With DFT (r2SCAN), we obtain for La2Pt4ZnSi3 (space group P-4m2) a lanthanum 5d occupation number per atom of 2.2, an occupied La 5d band center relative to the Fermi level of -2.96 eV, a lanthanum 4f occupation number per atom of 0.2, an occupied La 4f band center relative to the Fermi level of -2.34 eV, a platinum 5d occupation number per atom of 9.0 and an occupied Pt 5d band center relative to the Fermi level of -4.02 eV. Calculations on Rb4K2In2O5 (space group C2/m) with DFT (r2SCAN) yield an indium 5p occupation number per atom of 1.2, a DOS-weighted average of E − E_VBM over occupied In 5p states of -2.29 eV, an oxygen 2p occupation number per atom of 5.2 and a DOS-weighted average of E − E_VBM over occupied O 2p states of -1.61 eV.